Ti adatom on a free-standing 1H-MoSe2 monolayer with a V_Se2 column vacancy (top and bottom Se of the same column missing)
functional: RPBE on r2SCAN+rVV10 geometries
remark: the same calculation in r2SCAN+rVV10 missed its lab check
binding energy (at its deepest site, against the free atom, positive if bound): 4.37 eV
energy relative to the free atom (at the transition state for passing through): -2.10 eV
energy relative to an adatom on the pristine sheet (at its deepest site): -2.78 eV
energy relative to an adatom on the pristine sheet (at the transition state for passing through): -0.51 eV

gaseous HfI2, name: hafnium diiodide
functional: ωB97X-D3(BJ)
Hf-I distance (center to ligand): 2.640 Å
I-Hf-I angle: 180 degrees